Computed values

Crystal; Symmetry; System; Functional; Remark; Result
bixbyite diindium trioxide; -; Mo–Zn defect pair (Mo_In–Zn_In), net charge +2, at the In lattice position having 6 O atoms 2.13 to 2.23 Å away; r²SCAN; such values missed their lab check, which had only other elements; "initial-state In 3d core-level shift ΔEB with respect to the perfect crystal for the atom at 2.9 Å from the defect centre 0.85 eV; initial-state In 3d core-level shift ΔEB with respect to the perfect crystal for the atom at 3.3 Å from the defect centre 0.80 eV; initial-state In 3d core-level shift ΔEB with respect to the perfect crystal for the atom at 3.8 Å from the defect centre 0.50 eV; initial-state In 3d core-level shift ΔEB with respect to the perfect crystal for the atom at 4.3 Å from the defect centre 0.41 eV; initial-state In 3d core-level shift ΔEB with respect to the perfect crystal for the atom at 4.9 Å from the defect centre 0.83 eV"
CuAu-I ordered As₂GaIn; P4̄m2, no. 115; Hg substitutional on Ga (Hg_Ga), -1 charge state, (001) monolayer superlattice of In and Ga planes approximating the largely random alloy; r²SCAN; "such values missed their lab check, which had only other elements; one k-point can split like atoms by about 0.3 eV"; "In 3d binding-energy shift from the defect-free crystal in the initial-state approximation (average of 8 atoms 4.2 Å from the defect center) -0.28 eV; Ga 2p binding-energy shift from the defect-free crystal in the initial-state approximation (average of 4 atoms 4.2 Å from the defect center) -0.33 eV"